DFT results

cubic SrO (100)/hexagonal CdSe (11-20) interface | r2SCAN+rVV10 | work of separation: 0.463 J/m² | shortest distance across: 2.24 Å | interface dipole: -1.78 eV
I41/a BaMoO4(001) on P42/nmc ZrO2(001) | r2SCAN+rVV10 | work of separation: 1.10 J/m² | shortest distance across: 2.07 Å | interface dipole: -1.24 eV
orthorhombic WP2 (010)/cubic Nb (110) interface | r2SCAN+rVV10 | work of separation: 4.01 J/m² | shortest distance across: 2.39 Å | contact potential: 0.397 eV
monoclinic CuAl (001)/cubic VN (100) interface | r2SCAN+rVV10 | work of separation: 2.29 J/m² | shortest distance across: 1.93 Å | contact potential: 0.279 eV
hexagonal NbGe2 (0001)/tetragonal Cu2ZnSiTe4 (001) interface | r2SCAN+rVV10 (remark: this method failed a lab check: work of separation) | work of separation: 1.18 J/m²
rhombohedral KLaS2 (10-14)/cubic Ge (100) interface | r2SCAN+rVV10 | work of separation: 0.727 J/m² | shortest distance across: 2.40 Å | interface dipole: -1.54 eV
Co (0001)/La2SiO5 (−101) | r2SCAN+rVV10 (remark: this method failed a lab check: a work of adhesion's change between two substrates) | work of separation: 1.05 J/m² | work of adhesion (at most twice the metal's surface energy): 1.05 J/m² | contact angle: 126 degrees
cubic HfN (100)/TiO2 (100) (P42/mnm) interface | r2SCAN+rVV10 (remark: this method failed a lab check: work of separation) | work of separation: 1.92 J/m²
cubic BaSe (100)/hexagonal BaAgSb (10-10) interface | r2SCAN+rVV10 | work of separation: 0.632 J/m² | shortest distance across: 2.55 Å | interface dipole: -0.672 eV
cubic Al (100)/tetragonal Nb5Ge3 (110) interface, fit 4 | r2SCAN+rVV10 | work of separation: 3.37 J/m² | shortest distance across: 2.52 Å | contact potential: 0.396 eV
cubic GaN (110)/trigonal SrMg2As2 (10-11) interface | r2SCAN+rVV10 | work of separation: 1.02 J/m² | shortest distance across: 2.03 Å | interface dipole: 1.46 eV
orthorhombic NbB (111)/rhombohedral InSe (0001) interface | r2SCAN+rVV10 (remark: this method failed a lab check: work of separation) | work of separation: 0.983 J/m²
Pnma GeS(001) on I41/a HfGeO4(001) | r2SCAN+rVV10 | work of separation: 0.399 J/m² | shortest distance across: 2.75 Å | interface dipole: -0.590 eV
Zn(0001) on W2C(101) (ζ-Fe2N structure) | r2SCAN+rVV10 | work of separation: 2.56 J/m² | work of adhesion (at most twice the metal's surface energy): 1.15 J/m² | contact angle: 0 degrees | spacing: 1.77 Å
cubic Al (110)/orthorhombic Ca3GeO (121) interface | r2SCAN+rVV10 (remark: this method failed a lab check: work of separation) | work of separation: 1.10 J/m²
tetragonal Nb4O5 (100)/cubic ZnSe (110) interface | r2SCAN+rVV10 (remark: this method failed a lab check: work of separation) | work of separation: 1.71 J/m²
Im-3m Cr(100) on Ia-3 Gd2O3(110) | r2SCAN+rVV10 (remark: this method failed a lab check: work of separation) | work of separation: 1.49 J/m²
Pm-3m FeNi3(110) on Pm-3m YPd3(110) | r2SCAN+rVV10 | work of separation: 3.54 J/m² | shortest distance across: 2.40 Å | contact potential: 0.347 eV
cubic Rh (110)/rhombohedral LaAlO3 (10-14) interface | r2SCAN+rVV10 (remark: this method failed a lab check: work of separation) | work of separation: 1.77 J/m²
P63/mmc Ti2AlC(0001) on P2/c ScTaO4(110) | r2SCAN+rVV10 (remark: this method failed a lab check: work of separation) | work of separation: 2.39 J/m²
hexagonal Zr2InN (0001)/tetragonal Sn (110) interface, fit 4 | r2SCAN+rVV10 | work of separation: 3.02 J/m² | shortest distance across: 2.89 Å | contact potential: 0.0590 eV
tetragonal ZrH2 (101)/cubic Au (111) interface, fit 3 | r2SCAN+rVV10 | work of separation: 2.26 J/m² | shortest distance across: 2.14 Å | contact potential: -1.40 eV
In (101)/CaF2 (110) | r2SCAN+rVV10 (remark: this method failed a lab check: a work of adhesion's change between two substrates) | work of separation: 0.420 J/m² | work of adhesion (at most twice the metal's surface energy): 0.416 J/m² | contact angle: 101 degrees
monoclinic HfZrO4 (001) [ferroelectric hafnia (100)]/tetragonal HfGeO4 (001) interface | r2SCAN+rVV10 | work of separation: 3.20 J/m² | shortest distance across: 2.13 Å | interface dipole: 0.199 eV
cubic Nb (100)/tetragonal MgF2 (100) interface, fit 3 | r2SCAN+rVV10 (remark: this method failed a lab check: work of separation) | work of separation: 0.742 J/m²
orthorhombic V2B3 (010)/orthorhombic FeAs2 (101) interface | r2SCAN+rVV10 (remark: this method failed a lab check: work of separation) | work of separation: 4.11 J/m²
orthorhombic Ti3B4 (001)/hexagonal WC (10-11) interface, fit 3 | r2SCAN+rVV10 | work of separation: 4.01 J/m² | shortest distance across: 2.21 Å | contact potential: -0.256 eV
orthorhombic RuP2 (101)/cubic CsCl (100) interface | r2SCAN+rVV10 | work of separation: 0.606 J/m² | shortest distance across: 2.52 Å | interface dipole: 0.400 eV
cubic Mo3Ge (110)/cubic YZn (110) interface | r2SCAN+rVV10 | work of separation: 3.72 J/m² | shortest distance across: 2.62 Å | contact potential: 0.155 eV
hexagonal Mn5Ge3 (0001)/cubic Bi2Ru2O7 (111) interface | r2SCAN+rVV10 | work of separation: 2.58 J/m² | shortest distance across: 1.83 Å | contact potential: -0.921 eV
I4/m Ti4O5(001) on P41212 TeO2(101) | r2SCAN+rVV10 (remark: this method failed a lab check: work of separation) | work of separation: 2.40 J/m²
P21/c Pd7Se2(001) on Fm-3m Cu(110), fit 2 | r2SCAN+rVV10 | work of separation: 2.99 J/m² | shortest distance across: 2.44 Å | contact potential: 0.431 eV